Zn2Mn3O8 (P6_3mc); r²SCAN+U; average on-site harmonic force constant for zinc 165 N/m; average on-site harmonic force constant for manganese 462 N/m; average on-site harmonic force constant for oxygen 242 N/m
YB2C2 (P4/mbm); DFT (r2SCAN); average on-site harmonic force constant for yttrium 148 N/m; average on-site harmonic force constant for boron 383 N/m; average on-site harmonic force constant for carbon 417 N/m
rhombohedral Ni3Se2 (R32); DFT (r2SCAN); average on-site harmonic force constant for nickel 137 N/m; average on-site harmonic force constant for selenium 170 N/m
Zr4N3 (C2/m); DFT (r2SCAN); average on-site harmonic force constant for zirconium 227 N/m; average on-site harmonic force constant for nitrogen 193 N/m
melilite-type Nd2Be2SiO7; DFT (r2SCAN); average on-site harmonic force constant for neodymium 242 N/m; average on-site harmonic force constant for beryllium 256 N/m; average on-site harmonic force constant for silicon 715 N/m; average on-site harmonic force constant for oxygen 270 N/m
PdVF6 (P-1); r²SCAN+U; average on-site harmonic force constant for palladium 208 N/m; average on-site harmonic force constant for vanadium 509 N/m; average on-site harmonic force constant for fluorine 131 N/m
MgPt5As (P4/mmm); DFT (r2SCAN); average on-site harmonic force constant for magnesium 98 N/m; average on-site harmonic force constant for platinum 169 N/m; average on-site harmonic force constant for arsenic 171 N/m
manganese aluminum germanide (MnAlGe) (Pnma); DFT (r2SCAN); average on-site harmonic force constant for manganese 113 N/m; average on-site harmonic force constant for aluminum 108 N/m; average on-site harmonic force constant for germanium 108 N/m
YS2 (C2/m); DFT (r2SCAN); average on-site harmonic force constant for yttrium 137 N/m; average on-site harmonic force constant for sulfur 130 N/m
spinel-type HgAl2Se4; DFT (r2SCAN); average on-site harmonic force constant for mercury 77 N/m; average on-site harmonic force constant for aluminum 108 N/m; average on-site harmonic force constant for selenium 128 N/m
silver gallium telluride (AgGaTe2) (P-4m2); r²SCAN+rVV10; average on-site harmonic force constant for silver 59 N/m; average on-site harmonic force constant for gallium 115 N/m; average on-site harmonic force constant for tellurium 116 N/m
spinel cadmium chromium sulfide; DFT (r2SCAN); average on-site harmonic force constant for cadmium 106 N/m; average on-site harmonic force constant for chromium 190 N/m; average on-site harmonic force constant for sulfur 151 N/m